DFT (r2SCAN) gives ordered Hf₀.₅Ti₀.₅O₂ (P2₁2₁2, #18) a maximum squared thickness-shear coupling factor of 0.3 %, a maximum effective transverse piezoelectric coefficient e_31,f of 0.54 C/m² and a largest piezoelectric energy harvesting (PEH) figure of merit of 1.1 GPa.